First-principles data

(100) ordered Sn$_{0.5}$Si$_{0.5}$O$_{2}$ surface (P$\bar{4}$2$_{1}$m), 6.8 Å film
functional: PBEsol+D3(BJ)
remark: doubtful: it includes the strain energy of another functional's geometry
surface energy: 1.5 J/m2

SiGeO4 (Pnc2)
functional: SevenNet-0+D3(BJ) (machine-learned potential)
volume: 8 Å³/atom

ordered In$_{0.5}$Ga$_{0.5}$Se (Cm), two-dimensional structure, 3 layers
functional: LDA
calculated band gap: 0.8 eV

(100) ordered Hf$_{0.5}$Ti$_{0.5}$O$_{2}$ surface (C2/m), 15.1 Å film
functional: PET-MAD-S 1.6 (machine-learned potential)
surface energy: 1.2 J/m2

Ge$_{2}$SiN$_{4}$ (Pm), neutral V$_\text{Ge}$ (site 1 of 4), 42-atom cell
functional: PBE
net spin moment of the cell: 4 μB
largest spin moment on one atom: 0.642 μB

Cu$_{2}$Ti (Cmcm)
functional: WC
calculated band gap: 0.0 eV

R8 Ge, As$_\text{Ge}$ (site 2 of 2), 1 in 32
functional: GFN1-xTB (tight binding)
density of states within about 0.4 eV of the Fermi level: 0.194 states/eV per atom

ordered W$_{0.25}$Mo$_{0.75}$S$_{0.75}$Te$_{1.25}$ (Cm), neutral V$_\text{Mo}$ (site 3 of 3), 24-atom cell
functional: r2SCAN+rVV10
mean outward shift of the defect site's first shell of neighbours: -0.142 Å
largest shift of a host atom: 1.931 Å

ordered Cd$_{0.5}$Zn$_{0.5}$SnO$_{3}$ (R3), Al$_\text{Zn}$, 1 in 4
functional: PBE
remark: doubtful
substitution energy: -2.6 eV

Li6La2C2SeS (Cm)
functional: PET-MAD-S 1.6+D3(BJ) (machine-learned potential)
volume: 15 Å³/atom

InGaSc6N8 (Fmm2)
functional: PET-MAD-S 1.6 (machine-learned potential)
bulk modulus: 158 GPa

Si$_{2}$C$_{3}$ (I$\bar{4}$m2), B$_\text{C}$ (site 4 of 4), 16.7% B
functional: LDA
remark: doubtful
net spin moment of the cell: 0.113 μB
largest spin moment on one atom: 0.071 μB